First-principles data

Formula & Case & Method & Remark & Hf 4f7/2 core-level shift with respect to the substrate line [eV] & Initial-state component of the Hf 4f7/2 binding energy shift with respect to the substrate line [eV] & Hf 4f7/2 core-level shift from the substrate line (final-state part only) [eV] \\
\hline
bare m-HfO2(001) surface & surface Hf atom (bonded to 5 O, and to O of the adsorbate; 0.9 Å below the adsorbate-free surface's top heavy atom; one of 2 alike) beside reacted H2O (split into OH (on Hf) and H (on O)), adsorption density 0.95 nm⁻² & r²SCAN ΔSCF on r²SCAN+rVV10 geometries & its lab check passed, but had no case like this; the surface is metastable, as it has a lower form; other products may be lower; less sure for a transition metal in a compound & -0.09 & -0.29 & 0.20 \\